Crystal & Symmetry & Theory & Difference between the direct and fundamental band gaps (HSE06+SOC) [eV] & Decrease in the HSE06 bandgap on including SOC [eV] \\
\hline
orthorhombic Be$_{2}$PoTe & Pmc2$_{1}$, #26 & HSE06 with spin-orbit coupling & 0.24 & 0.62 \\
trigonal AlSiTe$_{3}$ & P-31m, #162 & HSE06 with spin-orbit coupling & 0.17 & 0.23 \\
orthorhombic BaPb$_{2}$S$_{3}$ & Immm, #71 & HSE06 with spin-orbit coupling & 0.00 & 0.69 \\
orthorhombic K$_{2}$PdS & Cmcm, #63 & HSE06 with spin-orbit coupling & 0.00 & 0.01 \\
orthorhombic Cd$_{3}$TeSe$_{2}$ & Fdd2, #43 & HSE06 with spin-orbit coupling & 0.00 & 0.19 \\
Ca3MgTe4 & Pm-3m & HSE06 with spin-orbit coupling & 0.00 & 0.30 \\
ReSeS & P-1 & HSE06 with spin-orbit coupling & 0.02 & 0.14 \\
rhombohedral RbPb$_{2}$BiSe$_{4}$ & R-3m, #166 & HSE06 with spin-orbit coupling & 0.05 & 0.48 \\
Cu2ZnSiSe4 & I-42m & HSE06 with spin-orbit coupling & 0.00 & 0.07 \\
tetragonal Hg$_{2}$SnSiP$_{4}$ & I-4, #82 & HSE06 with spin-orbit coupling & 0.00 & 0.01 \\
monoclinic Te$_{4}$S$_{5}$ & C2, #5 & HSE06 with spin-orbit coupling & 0.35 & 0.18 \\
scheelite-type NaBiMo$_{2}$O$_{8}$ & I-4, #82 & HSE06 with spin-orbit coupling & 0.47 & 0.38 \\
tetragonal Ba$_{5}$BeB$_{2}$N$_{6}$ & P4/mmm, #123 & HSE06 with spin-orbit coupling & 0.00 & 0.01 \\
cubic CsTlSn$_{2}$O$_{3}$ & P2$_{1}$3, #198 & HSE06 with spin-orbit coupling & 0.14 & 0.10 \\
tetragonal PdPtS$_{2}$ & P4$_{2}$/m, #84 & HSE06 with spin-orbit coupling & 0.00 & 0.07 \\
orthorhombic MgGeO$_{3}$ & Pnma, #62 & HSE06 with spin-orbit coupling & 0.00 & 0.00 \\
stannite-type Ag$_{2}$ZnGeSe$_{4}$ & - & HSE06 with spin-orbit coupling & 0.00 & 0.10 \\
orthorhombic NaBiS$_{2}$ & Fdd2, #43 & HSE06 with spin-orbit coupling & 0.07 & 0.79 \\
orthorhombic ordered BeTe$_{0.25}$Se$_{0.75}$ & Pmm2, #25 & HSE06 with spin-orbit coupling & 0.00 & 0.09 \\
vacancy-ordered double perovskite Cs$_{2}$TeI$_{6}$ & - & HSE06 with spin-orbit coupling & 0.19 & 0.18 \\
tetragonal Cd$_{3}$TeI$_{4}$ & I-4m2, #119 & HSE06 with spin-orbit coupling & 0.00 & 0.31 \\
orthorhombic BaNb$_{2}$O$_{4}$ & Pbcm, #57 & HSE06 with spin-orbit coupling & 0.06 & 0.00 \\
BiInTe2 & R-3m & HSE06 with spin-orbit coupling & 0.08 & -0.15 \\
tetragonal Ca$_{3}$MgTeSe$_{3}$ & P4/mmm, #123 & HSE06 with spin-orbit coupling & 0.37 & 0.19 \\